First-principles data

formula  space group  system  method  calculated energy gap [eV]
TiCu2Ga  Fm-3m  (110) surface, 4.2 Å film  DFT (PBEsol)  0.0